Calculations on the bcc W(110) / Al-terminated θ-CuAl2(110) junction (stacking from bottom to top, 11:4 coincidence cell, strain ≤ 2.3%, close-packed rows rotated by 13° from one crystal to the next) with r²SCAN (remark: an idealized interface; a lower structure may exist) yield a W–CuAl<sub>2</sub> interlayer spacing (W bottom, CuAl<sub>2</sub> top) of 2.17 Å, a nearest-neighbour W–Al distance from the lower W to the upper CuAl<sub>2</sub> of 2.57 Å and a nearest-neighbour W–Cu distance from the lower W to the upper CuAl<sub>2</sub> of 2.58 Å.